Calculations on interstitial As at the Σ5 (001) twist grain boundary in diamond-cubic Si (q = 0, areal solute density of 1 per 1.48 nm²) with r²SCAN (remark: not checked against measurements) yield an E_seg,min (from a bulk Si interstitial site, negative if bound) of -2.08 eV.